Simulation summary

r²SCAN molecular dynamics gives the recoil ejection of Ti from the surface of (100) surface of TiN, initially bare, with 22.4 oxygen atoms added per square nanometer (Ti atom 2.15 Å below the topmost atom, with 5 Ti-O bonds to the surface, recoil along the outward surface normal, 0.71 nm² cell, 0 K) (remark: not checked against measurements; the free atom's calculated spin isn't the real one's) an outward kinetic energy left to the Ti once it has escaped (estimated after a recoil of 14.77 eV) of 0.58 eV and an outward kinetic energy left to the Ti once it has escaped (estimated after a recoil of 20.65 eV) of 6.24 eV.